{"compound": "ordered PdTeSe0.5S0.5", "space_group": "#6", "system": "chlorine at the selenium position, 1 in 4", "method": "rev-vdW-DF2", "density of states within about 0.4 eV of the Fermi level [states/eV per atom]": 0.447}
{"compound": "Ru2Cl3Br3", "space_group": "Amm2", "method": "LDA", "remark": "doubtful", "density of states within about 0.4 eV of the Fermi level [states/eV per atom]": 0.595}